Crystal & Space group & Case & Functional & Remark & Lowest optical phonon frequency at Γ (imaginary shown as negative) [cm⁻¹] \\
\hline
Hf₃C₂ & P-3m1, no. 164 & at the lattice parameters of Sc₃C₂ & HSE06 & - & 77.60 \\
Al₂C & P6₃/mmc, no. 194 & - & HISS & - & 92.43 \\
Hf3Ag & P4/mmm & - & LDA & - & 89.38 \\
Al₄Se₃O₂ & C2/m, no. 12 & - & r²SCAN & - & -72.91 \\
Sn₂Au & R-3m, no. 166 & - & PET-OMat-S (machine-learned potential) & doubtful: this method may have relaxed the cell to another structure than the given one & 90.52 \\
hydrogen & Pa-3, no. 205 & at 3 gigapascals & HSE06+D3 & doubtful: two programs disagree under rVV10 & 125.2 \\
ordered Sn₀.₃Si₀.₇ & I-4m2, no. 119 & at 0.5 gigapascals & r²SCAN & - & 37.55 \\
PdPtRu₂ & P4/mmm, no. 123 & - & PBEsol & - & 126.6 \\